Computed values

La1 O2 S1 Ti1 (P4/mmm); PET-OMat-S (machine-learned potential); cell volume per atom: 15.4 Å³/atom
HfSnSe2Te2 (Pm), +1.2% biaxial strain in the (100) plane; r2SCAN+D3(BJ); cell volume per atom: 29.9 Å³/atom
Al6P2NAs3 (P31m); GFN1-xTB (tight binding); cell volume per atom: 19.6 Å³/atom
B1 Li1 (P6_3/mmc); PBEsol; cell volume per atom: 10.7 Å³/atom